Simulation summary

Compound & System & Theory & Remark & Initial-state O 1s binding-energy shift (relative to its element's mean in the defect-free film) [eV] & Initial-state O 1s binding-energy shift (relative to the same atom without the defect) [eV] \\
\hline
a-InGaZnO4 at a low density of 4.75 g/cm³ & O atom (bonded to 2 In and 1 Zn; 3.36 Å from the defect) at an O vacancy (charge 0; the missing O was bonded to 2 In and 1 Ga; nearest metals In at 1.7 Å, Ga at 1.7 Å, In at 1.8 Å, Zn at 3.4 Å and In at 3.8 Å) & r2SCAN meta-GGA & not checked against measurements; a learned potential made the glass; with the core hole its sign may differ & -0.44 & -0.07 \\